C on N's site with added H near the interface of pseudomorphic Al0.25Ga0.75N on GaN(0001), depth 4.2 Å in the GaN, Ga-polar (0001) face against Al0.25Ga0.75N, interface 1; hybrid DFT (HSE06) (remark: one site in one model; the passivant doesn't stay bonded at the defect); net spin magnetic moment in charge state +1: 1 μB; largest atomic Hirshfeld spin population, on C, charge state +1: 0.41 μB
monoclinic hafnium(IV) oxide [P2_1/c], S–vacancy complex (S_{O}–V_{O}), charge state -1, total spin 1/2, O sites with CN = 3 (avg. O–Hf 2.08 Å) and CN = 3 (avg. 2.08 Å), point group ≈ C1; PBEsol on HSE06 geometries (remark: this charge is never the stable one); total spin population on the Hf atoms: 0.66 electrons; total spin population on the O atoms: 0.30 electrons; total spin population on the S atoms: 0.04 electrons
SiH3 on Ni/Si-terminated NiSi(111) with 1.7 preadsorbed CH2CHCH2 per nm², lateral cell area: 1.16 nm²; rev-vdW-DF2; shortest adsorbate-surface Si-Si bond length: 2.36 Å; Si–H bond length in the adsorbate: 1.50 Å
polar orthorhombic (Pca21) HfO2 with Y on 3.12% of the cation sites and V on 3.12% of the cation sites, cell and ions relaxed to zero stress, single Hf30YVO64 SQS cell; r2SCAN+rVV10 (remark: not checked against measurements); one third of the trace of the optical dielectric tensor: 4.84
Si(111), with one Cl on each top Si atom, reacted CF2 (turned into CClF2 (with Cl from the slab, on Si)), coverage 0.87 per nm²; r2SCAN on r2SCAN+rVV10 geometries (remark: other products may be lower); ΔVL on adsorption with respect to the adsorbate-free substrate: 0.04 eV
HF2⁻-mediated Mo–O bond scission in the MoO3 model cluster MoO2(OH)-OMoO2OH in water, 1 M etchant, 6 extra explicit solvent waters, competing path to the lowest found, bond from metal to incoming group forms first; r2SCAN-D4/SMD//B3LYP-D4 (remark: this method missed its lab check; the metal has fewer neighbors than in many solids, so may react far more easily than its film; the metal may hold too few waters; ωB97M-V's barriers on metals are below measured ones; forms with a further bridge, which can be much lower, were left out); Gibbs free energy of activation ΔG‡ at 25 °C for the greatest climb from the reactants or any previously reached minimum: 38.5 kJ/mol
hydroxylated (101) face of α-cristobalite SiO2 with 4.9 OH nm⁻² present as single silanols, band of the rock of CH3 bonded to two Al (the lower in wavenumber of 2 such; one mode per cell) at the reacting site after the step O-SiMe3* + Al2Me6 → O-Al2Me5* + SiMe4 (earlier: SiMe3(NMe2) binds at O-H and loses NMe2 as HNMe2), A_cell = 1.6 nm²; r2SCAN+rVV10 (remark: such values missed their lab check in r2SCAN+rVV10; the product may have lower forms); ω_harm: 813 cm⁻¹
adsorbate-free Ru(10-10) surface, ordered monolayer of the carboxylic acid C9H18O2 (R-COOH → RCOO* + ½ H2, R = octyl), 1-molecule cell, 4.36 molecules/nm²; rev-vdW-DF2; tail gauche bond count: 0 per cell; number of adsorbate–surface bonds averaged over the molecules: 2 per molecule; average O(molecule)–Ru(surface) bond distance: 2.06 Å
fully passivated Ge(100)-2×1 with one SH on each dimer atom along one side of the row and one H on each along the other, band of the Ge-S stretch of SH bonded to Ge (mixed with the Ge-S stretch of S bonded to Ge and Si; 2 modes per cell) at the reacting site after the step S-H* + SiMe3(NMe2) → S-SiMe3* + HNMe2, A_cell = 1.3 nm²; DFT-PBEsol (remark: not checked against measurements; the product may have lower forms); IIR per cell (E ⊥ surface): 8.5 km/mol
amorphous indium gallium zinc oxide with an atomic ratio of In:Ga:Zn = 1:4:1, O atom (bonded to 2 Ga and 1 Zn at 1.81 to 1.95 Å), defect-free, melt-quenched sample 8; r2SCAN with semicore states (remark: such values missed their lab check; a learned potential made the glass); ¹⁷O quadrupole coupling constant (C_Q): 3.90 MHz
hydroxyl-terminated α-Al2O3(0001) at a bridging OH coverage of 15.3 nm⁻², surface Al atom (bonded to 5 O; 1.4 Å below the adsorbate-free surface's top heavy atom; one of 2 alike) beside reacted TaBr5 (turned into Br5HOTa (with OH from the slab, with no bond to the surface)), areal coverage of 0.73 per square nanometer; r2SCAN ΔSCF on r2SCAN+rVV10 geometries (remark: its lab check passed, but had no case like this; its calibration, in a metal, may not carry over; other products may be lower); Al 2p3/2 core ionization energy (relative to the vacuum level of the surface with no adsorbate, calibrated using one experimental peak): 77.94 eV
lone Co atom adsorbed on Ni(111) with both in-plane lattice constants expanded by 1.5%; RPBE; distance to the closest Ni atom at the transition state for the easiest surface hop: 2.23 Å; height above the topmost atom of the clean surface at the saddle point of the lowest-barrier hop: 1.70 Å; q_Bader at the saddle point of the easiest hop: 0.17 e; magnitude of the adatom's Hirshfeld magnetic moment (spin only) at the easiest hop's transition state: 2.24 μB
clean cobalt (0001) surface, reaction WCl5 → WCl4* + Cl* (dissociative adsorption), lateral cell area of 0.84 nm²; r2SCAN+rVV10; QTAIM (Bader) charge of the reacting Co atom at the transition state: 0.14 e; QTAIM (Bader) charge of the reacting W atom at the transition state: 1.57 e; QTAIM (Bader) charge of the reacting Cl atom at the transition state: -0.57 e
bare (10-10) surface of GaN, ordered monolayer of the amine C12H27N (R-NH2 → RNH2*, R = dodecyl), 2-molecule cell, 4.06 molecules/nm²; rev-vdW-DF2 (remark: not checked against measurements; protons moved, so the layer isn't quite the equation's product); energy of reaction per attached molecule starting from the unfunctionalised substrate and the gas (negative if downhill): -2.81 eV; ΔE_rxn per unit area (vs uncoated surface + gas, negative if exothermic): -11.4 eV/nm²
Ru-site Ga in amorphous Ru50Zr50, mean value over the sites sampled; PBEsol on r2SCAN geometries (remark: the same calculation in r2SCAN missed its lab check; a learned potential made the glass; some hops differ from the host atom's; sites were chosen for an easy hop of the host's atom); vacancy-hop activation energy relative to Ru self-diffusion (migration barrier difference minus binding energy): 0.21 eV
BN (boron nitride) [P6_3mc], WZ, [10-10] tension, other σij = 0; DFT (r2SCAN); volume change at 1% tensile strain: 0.8 %; volume change at 2.5% tensile strain: 2.1 %; volume change at 5% tensile strain: 4.2 %; volume change at 7.5% tensile strain: 6.4 %; volume change at 8.8% tensile strain: 7.4 %; volume change at 10% tensile strain: 8.5 %